Simulation summary

1. Ta3MoS7Se (space group P3m1): PBE+D3(BJ) (remark: doubtful) electronic density of states near the Fermi level (within about 0.4 eV) 0.471 states/eV per atom